First-principles data

PET-OMat scaled to r²SCAN, in a cluster expansion on structures that the potential relaxed and DFT didn't predicts that Tb3Cu4Sn2Ge2 (space group Immm) (pair: Ge Sn) (remark: or higher) has an onset temperature of the fully disordered phase (DFT-scaled ML-potential cluster expansion) of 4000 K.